Calculated properties

compound & symmetry & system & functional & result \\
\hline
monoclinic SnGeSe2 & No. 6 & -1.5% uniaxial strain parallel to [010] & r2SCAN+rVV10 & mean electron mass 0.36 electron masses \\
rhombohedral Cu3NiCo4 & No. 166 & - & PET-OMat-S (machine-learned potential) & volume 11 Å³ per atom \\
trigonal GaHfZrC & No. 156 & - & PBEsol & density of states within about 0.4 eV of the Fermi level 0.370 states/eV per atom \\
triclinic BiIn4As2 & No. 1 & - & PET-OMat-S (machine-learned potential) & lowest optical phonon at the zone centre (negative if imaginary) 18.61 cm⁻¹ \\
BaLaTi2N5 & P4/mmm & on the lattice of BaLaTi2O5 & PBEsol & bulk modulus 191 GPa \\
trigonal Rh8HfIn3 & No. 156 & at the lattice parameters of Cd3HfRh8 & BEEF-vdW & density of states within about 0.4 eV of the Fermi level 0.954 states/eV per atom \\
HfIrNi & Cmcm & - & OFR2 & density of states within about 0.2 eV of the Fermi level 0.695 states/eV per atom \\
tetragonal HfGeO4 (hafnium germanate) & No. 119 & - & mBJ & hole mass (harmonic mean over directions) 4.410 m_e \\